GGA-PBE gives TiWO4 (Cmmm) (+1% uniaxial strain along [010]) a density of states N(E) averaged over approximately E_F ± 0.2 eV of 0.624 states/eV per atom, a strain energy per atom of 1.211 meV per atom and an applied uniaxial stress (σ > 0 for tension) of 3.755 GPa.

GGA-PBEsol gives NbCsNaSe2 (P3m1) a density of states N(E) averaged over approximately E_F ± 0.2 eV of 0.548 states/eV per atom.

WC predicts that a 2D sheet of HfSTe (-0.5% biaxial strain in its plane) has a density of states N(E) averaged over approximately E_F ± 0.2 eV of 0.216 states/eV per atom.

r²SCAN predicts that Mg2Li (P-3m1) has a density of states N(E) averaged over approximately E_F ± 0.2 eV of 0.412 states/eV per atom.

GGA-PBEsol predicts that CoAuAs (P-62m) (at 7.5 GPa) has a density of states N(E) averaged over approximately E_F ± 0.2 eV of 0.928 states/eV per atom, a spin polarization near E_F of -52.54 % and a maximum atom-resolved spin moment of 0.782 Bohr magnetons.

optB88-vdW predicts that Au2In (Amm2) (+3% biaxial strain in the (001) plane, other dimensions held) has a density of states N(E) averaged over approximately E_F ± 0.2 eV of 0.297 states/eV per atom.

GGA-PBEsol gives VCrN2 (P4/mmm) (remark: doubtful) a density of states N(E) averaged over approximately E_F ± 0.2 eV of 0.632 states/eV per atom, a Fermi-surface average of v_F of 3.697 10⁵ m/s, a spin polarization near E_F of -26.60 % and a maximum atom-resolved spin moment of 2.110 Bohr magnetons.

r²SCAN predicts that Ti2CdSi (Pmmm) has a density of states N(E) averaged over approximately E_F ± 0.2 eV of 0.792 states/eV per atom and a Fermi-surface average of v_F of 2.582 10⁵ m/s.